Calculations on C4O2S4 in P2_1/c (scheme: MBD, parts: molecules) with HSE06+MBD (on r2SCAN+rVV10's structures) yield a lattice energy at the HSE06+MBD level of 73.9 kJ mol⁻¹.